r2SCAN+rVV10 with HSE06 band edges predicts that LaOBr(001)/CoCr2O4(100) has a valence band step from CoCr2O4 to LaOBr of -0.506 eV and a conduction band step from CoCr2O4 to LaOBr of 0.666 eV.
r2SCAN+rVV10 with HSE06 band edges gives Bi4Ge3O12(100)/monoclinic BiVO4(010) a valence band step from BiVO4 to Bi4Ge3O12 of -0.384 eV and a conduction band step from BiVO4 to Bi4Ge3O12 of 1.06 eV.
r2SCAN+rVV10 with HSE06 band edges gives LaTaO4(100)/Si(110) a valence band step from Si to LaTaO4 of -4.06 eV and a conduction band step from Si to LaTaO4 of -0.179 eV.
r2SCAN+rVV10 with HSE06 band edges predicts that K2O(110)/TiO2(110) [P42/mnm] has a valence band step from TiO2 to K2O of 1.55 eV and a conduction band step from TiO2 to K2O of 1.39 eV.
r2SCAN+rVV10 with HSE06 band edges predicts that KErTe2(10-14)/CdTe(110) (remark: 4f levels left out) has a valence band step from CdTe to KErTe2 of 0.637 eV and a conduction band step from CdTe to KErTe2 of 0.992 eV.
r2SCAN+rVV10 with HSE06 band edges gives C2/m Sb2AsS2(20-1) on R3m BaTiO3(11-20) a valence band step from BaTiO3 to Sb2AsS2 of 3.17 eV and a conduction band step from BaTiO3 to Sb2AsS2 of 0.110 eV.
r2SCAN+rVV10 with HSE06 band edges predicts that CdTe(110)/InGaP2(112) [zincblende (110)] has a valence band step from InGaP2 to CdTe of -0.0466 eV and a conduction band step from InGaP2 to CdTe of -0.536 eV.
r2SCAN+rVV10 with HSE06 band edges predicts that F-43m BeTe(110) on I4/mmm Ba2ZrO4(001) has a valence band step from Ba2ZrO4 to BeTe of 1.89 eV and a conduction band step from Ba2ZrO4 to BeTe of -0.341 eV.
r2SCAN+rVV10 with HSE06 band edges gives I4/mmm Rb2HgO2(001) on Pm-3m CsPbBr3(100) a valence band step from CsPbBr3 to Rb2HgO2 of -1.75 eV and a conduction band step from CsPbBr3 to Rb2HgO2 of 0.621 eV.
r2SCAN+rVV10 with HSE06 band edges gives Ta3N5(001)/BaO(100) a valence band step from BaO to Ta3N5 of 1.05 eV and a conduction band step from BaO to Ta3N5 of 0.0580 eV.
r2SCAN+rVV10 with HSE06 band edges predicts that P21 Te2O5(10-1) on P42/mnm SnO2(101), fit 3 has a valence band step from SnO2 to Te2O5 of 0.308 eV and a conduction band step from SnO2 to Te2O5 of 0.790 eV.
r2SCAN+rVV10 with HSE06 band edges predicts that SiO2(100) [I-42d]/InS(010) has a valence band step from InS to SiO2 of -3.35 eV and a conduction band step from InS to SiO2 of 2.59 eV.
r2SCAN+rVV10 with HSE06 band edges predicts that P-1 Te3SeO8(001) on I-42d CuInSe2(110) has a valence band step from CuInSe2 to Te3SeO8 of -2.45 eV and a conduction band step from CuInSe2 to Te3SeO8 of 0.729 eV.
r2SCAN+rVV10 with HSE06 band edges gives AlP(110)/Ca2Nb2O7(110) a valence band step from Ca2Nb2O7 to AlP of 1.60 eV and a conduction band step from Ca2Nb2O7 to AlP of 0.934 eV.
r2SCAN+rVV10 with HSE06 band edges predicts that GaAs(110)/SiGe(110) has a valence band step from SiGe to GaAs of -0.273 eV and a conduction band step from SiGe to GaAs of 0.0247 eV.
r2SCAN+rVV10 with HSE06 band edges predicts that Ga2AsP(001) [zincblende (100)]/BaO(100) has a valence band step from BaO to Ga2AsP of 2.06 eV and a conduction band step from BaO to Ga2AsP of 0.591 eV.
r2SCAN+rVV10 with HSE06 band edges predicts that Fm-3m BaTe(100) on P63/mmc MoTe2(0001) has a valence band step from MoTe2 to BaTe of 0.165 eV and a conduction band step from MoTe2 to BaTe of 1.00 eV.
r2SCAN+rVV10 with HSE06 band edges gives P63mc InN(10-10) on I4/mcm BaTe2(101) a valence band step from BaTe2 to InN of -0.973 eV and a conduction band step from BaTe2 to InN of -1.37 eV.
r2SCAN+rVV10 with HSE06 band edges predicts that InGaSb2(100) [zincblende (110)]/K2O(110) has a valence band step from K2O to InGaSb2 of 2.38 eV and a conduction band step from K2O to InGaSb2 of -0.719 eV.
r2SCAN+rVV10 with HSE06 band edges gives R-3c InF3(0001) on I-42d SiO2(101) a valence band step from SiO2 to InF3 of -2.40 eV and a conduction band step from SiO2 to InF3 of -3.79 eV.
r2SCAN+rVV10 with HSE06 band edges gives SrS(100)/LaOS(110), lattice match 2 a valence band step from LaOS to SrS of -0.974 eV and a conduction band step from LaOS to SrS of -0.0706 eV.
r2SCAN+rVV10 with HSE06 band edges gives R-3m CdCN2(01-12) on Pm-3m RbHgF3(110) a valence band step from RbHgF3 to CdCN2 of 1.45 eV and a conduction band step from RbHgF3 to CdCN2 of 2.83 eV.
r2SCAN+rVV10 with HSE06 band edges gives ZnGeP2(110)/hexagonal BN(0001) a valence band step from BN to ZnGeP2 of 1.19 eV and a conduction band step from BN to ZnGeP2 of -2.46 eV.
r2SCAN+rVV10 with HSE06 band edges predicts that Ca4P2O(001)/SrF2(110), lattice match 2 has a valence band step from SrF2 to Ca4P2O of 6.34 eV and a conduction band step from SrF2 to Ca4P2O of -0.691 eV.
r2SCAN+rVV10 with HSE06 band edges predicts that ScAl3N4(010) [wurtzite (11-20)]/SrTiO3(110) has a valence band step from SrTiO3 to ScAl3N4 of 1.00 eV and a conduction band step from SrTiO3 to ScAl3N4 of 2.71 eV.
r2SCAN+rVV10 with HSE06 band edges predicts that P6/mmm Li3N(10-10) on Fd-3m Si(110) has a valence band step from Si to Li3N of -0.137 eV and a conduction band step from Si to Li3N of 0.754 eV.
r2SCAN+rVV10 with HSE06 band edges predicts that P-3m1 Mg3Nb6O11(01-12) on F-43m CdS(110) has a valence band step from CdS to Mg3Nb6O11 of 1.64 eV and a conduction band step from CdS to Mg3Nb6O11 of 0.707 eV.
r2SCAN+rVV10 with HSE06 band edges predicts that ZrSe3(001)/RuTe2(110) has a valence band step from RuTe2 to ZrSe3 of 0.537 eV and a conduction band step from RuTe2 to ZrSe3 of 0.783 eV.
r2SCAN+rVV10 with HSE06 band edges predicts that R-3m NaLuS2(0001) on F-43m GaAs(111)B, fit 3 has a valence band step from GaAs to NaLuS2 of -1.68 eV and a conduction band step from GaAs to NaLuS2 of 0.262 eV.
r2SCAN+rVV10 with HSE06 band edges gives P4/nmm Bi2OS2(001) on Pnma BaH2(100) a valence band step from BaH2 to Bi2OS2 of 0.911 eV and a conduction band step from BaH2 to Bi2OS2 of -2.03 eV.
r2SCAN+rVV10 with HSE06 band edges predicts that orthorhombic BaTiO3(010)/Bi2OS2(001), lattice match 2 has a valence band step from Bi2OS2 to BaTiO3 of -2.05 eV and a conduction band step from Bi2OS2 to BaTiO3 of 0.525 eV.
r2SCAN+rVV10 with HSE06 band edges predicts that Na2Te(111)/rhombohedral LaAlO3(0001) has a valence band step from LaAlO3 to Na2Te of 2.69 eV and a conduction band step from LaAlO3 to Na2Te of 0.161 eV.